Within r²SCAN, tetragonal ErPd2Si2 (space group #139) is found to have a states at the Fermi level of 0.42 per eV per atom.